compound; space group; system; observed; functional; remark; result
Pb3MgS4; R-3m, No. 166; -; -; PET-MAD-S 1.6 (machine-learned potential); without LO-TO splitting; maximum zone-center phonon frequency (no LO-TO splitting) 302 cm-1
orthorhombic WSnO4; -; -; band gap 1.7 eV (α, orthorhombic); DFT (PBEsol); doubtful: two programs disagree under PBEsol; calculated band gap 1.13 eV
NbWSe2Te2; P-6m2; -; -; HSE06 hybrid DFT; -; N(E) within ~0.2 eV of EF 0.491 states/eV per atom
Mg2CdHg4Se7; R3m, No. 160; -; -; r2SCAN meta-GGA; -; formation enthalpy -0.67 eV atom⁻¹
CuAlSi2O6; R32, No. 155; -; -; HSE06 hybrid DFT; -; calculated direct band gap 3.352 eV
Ba2OTe; P4/nmm, No. 129; -; -; r2SCAN meta-GGA; without LO-TO splitting; maximum zone-center phonon frequency (no LO-TO splitting) 372 cm-1
CaAl2Te4; P4/nbm, No. 125; +1% biaxial strain parallel to (001), zero out-of-plane strain; -; DFT-LDA; -; calculated direct band gap 1.318 eV
NaBiSeTe; R3m, No. 160; -; -; r2SCAN meta-GGA; -; calculated band gap 1.51 eV
Nb5W3; P4/mmm, No. 123; -; -; rMS-RPBEl; -; N(E) within ~0.2 eV of EF 0.860 states/eV per atom
V2CuGa; P4/mmm; -; -; HISS; -; "elastic constant C13 159.8 GPa; elastic constant C33 242.0 GPa; elastic constant C44 115.5 GPa; Poisson's ratio (Voigt–Reuss–Hill average) 0.342"
NaO4Cl; I-42m, No. 121; -; NaO4Cl (Cmcm): density 2.53 g/cm³ (anhydrous); r2SCAN meta-GGA; -; "density 2.640 g/cm³; mean nearest-neighbour (NN) spacing 1.616 Å; cell parameter a 4.938 Å; c-axis lattice parameter 6.318 Å; average distance from the Na site to its 8 nearest neighbors 2.531 Å"
KBO2; I-42d; -; -; DFT (PBEsol); -; Debye temperature from elastic wave velocities 658.0 K
CsNaHgTe2; I-4m2; -; -; vdW-DF-C09; -; average volume per atom 34.5 A^3/atom
ZrTiSe4; P2/m, No. 10; uniaxial strain ∥ [010]: -1%; -; rVV10; -; "longest Se–X distance (X = first-shell neighbor) 2.705 Å; strain averaged over the two transverse directions 0.241 %"
Pd2AgZn; Fm-3m, No. 225; 4 GPa; -; MS2; -; average volume per atom 14.4 A^3/atom
MgSc2Se; R-3m, No. 166; -; -; DFT (PBEsol); -; "directionally averaged resistivity–mean free path product 19.65 10⁻¹⁶ Ω m²; ρλ perpendicular to the c-axis 19.28 10⁻¹⁶ Ω m²; ρ0λ along c 20.43 10⁻¹⁶ Ω m²; Poisson's ratio (Voigt–Reuss–Hill average) 0.269; longitudinal wave speed cL in a polycrystal 5.173 km s⁻¹; transverse sound velocity vt of the polycrystalline aggregate 2.908 km s⁻¹"
Mg2ScTaO6; R3, No. 146; -; -; r2SCAN+rVV10; -; hole conductivity effective mass (directional harmonic mean) 2.145 m₀
KCaAs; P4/nmm, No. 129; -; -; r2SCAN meta-GGA; -; static dielectric constant κ 13.9
Mg2C3; Pnnm; +4.5% shear strain between [001] and [010]; -; HISS; -; calculated band gap 2.78 eV
CsTaO3; Cmmm, No. 65; -; -; r2SCAN meta-GGA; -; average volume per atom 14.9 A^3/atom
Cs4AuAgAs2; C2/m, No. 12; -; -; MS1; doubtful; electron effective mass 0.44 m₀
Ga3AlAs2Sb2; R3m, No. 160; uniaxial strain ∥ [1-100]: +1%; -; r2SCAN meta-GGA; -; average volume per atom 26.1 A^3/atom
Be5Zr; P6/mmm, No. 191; -; -; r2SCAN meta-GGA; -; average volume per atom 10.4 A^3/atom
Sc3Bi2Se; Immm, No. 71; -; -; WC; -; calculated band gap 0.00 eV